crystal	space group	method	remark	ΔE$_{mix}$ vs. Pmn21 Zn$_3$WN$_4$ and Pmn21 Cd$_3$WN$_4$ [meV atom⁻¹]
ZnCd2WN4	Pc	GGA-PBE	doubtful: it includes the strain energy of another functional's geometry	-0.544